Simulation summary

Q: What does r²SCAN give for model 2 of the a-SiO2/a-InGaZnO4 interface with a nearby O vacancy and added N (z = 2.3 Å into amorphous InGaZnO4, with z = 0 at interface 1) (remark: one site in one model; a metastable level in HSE06; the glass itself may hold the carrier; includes a wider rearrangement of the stack; the same calculation in HSE06 missed its lab check)?
A: The transition level above valence band of amorphous InGaZnO4 (+2/+1) is 0.69 eV.

Q: What does HISS give for O-vacancy defect near the interface of an amorphous HfO2 film on amorphous InGaZnO4 (z = 0.8 Å into amorphous InGaZnO4, with z = 0 at interface 1) (remark: one site in one model; one charge is only metastable; the glass itself may hold the carrier; a nearby site is lower; a lower state of another sort isn't counted; includes a wider rearrangement of the stack; a lower structure may be missing; the same calculation in HSE06 missed its lab check)?
A: The transition level above valence band of amorphous InGaZnO4 (+2/0) is 4.30 eV.